Computed values

With r2SCAN, we obtain for the ordered PbSe0.8Te0.2(100) surface in Immm, no. 71 (8.7 Å thick layer) an electron affinity of 3.5 eV. Calculations on an atomically thin sheet of CrPS3Te in C2/m, no. 12 (2-layer) with r²SCAN+rVV10 yield an electron affinity of 5.1 eV. Calculations on an atomically thin sheet of Sb2SeTe2 in P21/m, no. 11 (2-layer) with LDA yield an electron affinity of 4.7 eV. With HSE12s+SOC, we obtain for the (110) surface of Ga2AsBi in I-42d (19.1 Å film) an electron affinity of 4.0 eV. With HSE06, we obtain for the ordered Ga0.5In0.5As(110) surface in Pmc21, no. 26 (10.7 Å thick layer) an electron affinity of 3.9 eV. Calculations on a thin film exposing the (100) face of indium aluminum oxide (InAlO3) (~10 Å thick, indexed on the ordered crystal's axes, outermost O replaced by Se) with r2SCAN yield an electron affinity of 4.5 eV. Calculations on the (010) surface plane of bismuth gallium oxide (BiGaO3) in Pmc21, no. 26 (17.6 Å thick layer) with HSE06 yield an electron affinity of 3.5 eV. With vdW-DF-cx, we obtain for the (110) surface plane of zinc vanadium oxide (ZnV2O6) in Amm2, no. 38 (7.4 Å thick layer) an electron affinity of 5.7 eV. With r2SCAN, we obtain for the ordered Mg0.25Hg0.75Se0.25Te0.75(11-20) surface in R3m, no. 160 (6.8 Å thick layer) an electron affinity of 4.1 eV. With r²SCAN+D3(BJ), we obtain for an atomically thin sheet of ZrSe2I2 in C2/m, no. 12 (2-layer) an electron affinity of 4.5 eV. With PBEsol, we obtain for a sheet of InSb3Se4Te2 (remark: doubtful) an electron affinity of 4.9 eV. Calculations on the Mg3SSe2(100) surface in Immm, no. 71 (5.7 Å thick layer) with LDA yield an electron affinity of 4.6 eV. Calculations on the Al3B2P4As(010) surface in Cm, no. 8 (3.6 Å thick layer) with HSE06 yield an electron affinity of 3.7 eV. Calculations on an atomically thin sheet of In2SSeTe with HISS (remark: doubtful) yield an electron affinity of 5.5 eV. Calculations on the Si2CSn(100) surface in Fmm2, no. 42 (16.5 Å thick layer) with PBEsol yield an electron affinity of 4.1 eV. Calculations on the (10-10) surface plane of cadmium zinc sulfide (Cd2ZnS3) in P63mc, no. 186 (10.4 Å thick layer) with PBEsol yield an electron affinity of 4.3 eV. With LDA, we obtain for an atomically thin sheet of calcium indium sulfide (Ca2In2S5) in P-3m1, no. 164 (2-layer) an electron affinity of 5.1 eV. Calculations on a sheet of ZrI2 with WC yield an electron affinity of 3.5 eV. Calculations on a sheet of Sr2SeBr2 in R-3m (2 layers) with rVV10 yield an electron affinity of 3.4 eV. Calculations on the orthorhombic AgInSe2(100) surface (7.3 Å thick layer) with HSE06 yield an electron affinity of 4.3 eV. Calculations on the (010) surface plane of potassium ruthenium oxide (KRuO3) in P21/c, no. 14 (8.2 Å thick layer) with r2SCAN yield an electron affinity of 3.9 eV. Calculations on the (010) surface of InGa3PSb3 in P1 (10.7 Å film) with PBEsol yield an electron affinity of 4.2 eV. Calculations on the (010) surface plane of barium lanthanum copper sulfide (BaLaCuS3) in P21/m, no. 11 (6.1 Å thick layer) with PBEsol yield an electron affinity of 2.9 eV. Calculations on a neutral Mg_{Si} center in a sheet of MgSnSi2O6 (30 atoms/cell) with HSEsol (remark: doubtful) yield an electron affinity of 4.6 eV. With EV93, we obtain for a sheet of TiP2S6 in R3 (2 layers) an electron affinity of 4.6 eV. With HSE12s, we obtain for the (001) surface of KTlCl4 in I41/a (15.1 Å film) an electron affinity of 4.7 eV. Calculations on the K6O2Se(11-20) surface in P-31m, no. 162 (3.4 Å thick layer) with HISS+SOC yield an electron affinity of 1.2 eV. With HSE06+D3, we obtain for an atomically thin sheet of titanium platinum selenide (TiPtSe4) in C2/m, no. 12 (layer number N = 1) an electron affinity of 4.6 eV. With LDA, we obtain for the (001) surface plane of bismuth aluminum oxide (BiAlO3) in Pcca, no. 54 (9.8 Å thick layer) an electron affinity of 3.8 eV. Calculations on a sheet of HfZrSnS6 in R3 (1 layer) with LDA yield an electron affinity of 6.1 eV. Calculations on the (11-20) surface of Ac2S2Te in P-3m1 (4.8 Å film) with HISS yield an electron affinity of 2.3 eV. With HSE06, we obtain for the SiN2(001) surface in Pa-3, no. 205 (8.9 Å thick layer) an electron affinity of 1.8 eV.